First-principles data

| crystal | space group | system | functional | remark | result |
|---|---|---|---|---|---|
| CoCu5 | Cmmm | - | r²SCAN | without LO-TO splitting | ω_max(Γ) 262 cm⁻¹ |
| HfSi₅C₆ | R3 | -3% biaxial strain in the (0001) plane | evGW@r²SCAN | - | computed direct band gap 3.145 eV |